Computed values

scheelite-type hafnium germanate, Ru(Hf), doped with 12.5% ruthenium by DSH -> computed widest gap near the Fermi level 4.060 eV, computed gap between filled and empty levels 4.060 eV, net spin moment of the cell 2 μB
strontium metatantalate [Pnma], As(O) (site 2 of 4), substituted fraction x = 1/24 by HSE06 (remark: doubtful) -> computed widest gap near the Fermi level 1.581 eV [expt.: undoped SrTa2O6 (orthorhombic, Pnma): band gap 4.4 eV]
MgBi4O8 [P-1] by HSE06 -> computed widest gap near the Fermi level 1.712 eV, computed gap between filled and empty levels 1.712 eV
HgP2 [Pna21], Cd(Hg), doped with 25% cadmium by r²SCAN+rVV10 -> computed widest gap near the Fermi level 1.438 eV, computed gap between filled and empty levels 1.438 eV